AgCuIn4 in I422, No. 97 was studied in PET-OMat-S (machine-learned potential), where its formation energy per atom equals 0.01 eV atom⁻¹.
Within rev-vdW-DF2, BeAg2SiC2 in P-6m2 is found to have a formation energy per atom of 0.60 eV atom⁻¹.
Within DFT (LDA), delafossite AuAlO2 in R-3m, No. 166 (remark: doubtful: it includes the strain energy of another functional's geometry) is found to have a formation energy per atom of -2.23 eV atom⁻¹.
CsVOF3 in Pbam, No. 55 was studied in PBE+U, where its formation energy per atom equals -3.00 eV atom⁻¹.